DFT results

When the initial uptake of tricarbonyl(trimethylenemethane)ruthenium after the inhibitor (dimethylamino)trimethylsilane (100 Pa; a full layer wherever it stays) on bare Ru(0001) vs. a-HfO2 (6.7 OH/nm²) (precursor at 10 Pa) is calculated with transition-state theory on optB88-vdW//r2SCAN+rVV10 (no better than guessing on published processes) (remark: r2SCAN+rVV10 missed its lab check on sticking probabilities; first steps on ideal surfaces, not a film's selectivity; one patch of a glass that a learned potential made; the limits are for a further step that takes 1 s or no time; this approach missed its lab check on selectivity; uptake on HfO2 is rough; uptake on Ru(0001) is rough), the log10 uptake-rate ratio, Ru(0001) over HfO2, at 150 °C (lower bound) is 7.9, the log10 uptake-rate ratio, Ru(0001) over HfO2, at 250 °C (lower bound) is 6.4, the orders of magnitude by which uptake on Ru(0001) is faster than on HfO2 at 150 °C, upper limit is 9.6 and the orders of magnitude by which uptake on Ru(0001) is faster than on HfO2 at 250 °C, upper limit is 10.2.